Simulation summary

Crystal & System & Functional & Bader charge of O (ground state) [e] & Change in the Bader charge of O (from the perfect crystal) [e] \\
\hline
m-HfO$_2$ & Sn–N defect pair (Sn$_\text{Hf}$–N$_\text{i}$), charge +1, atom: O with 1 N at 1.46 Å, 2 Hf at 2.13 to 2.21 Å and 1 Sn at 2.38 Å, 1.5 Å from the defect & r²SCAN & -0.92 & 0.37 \\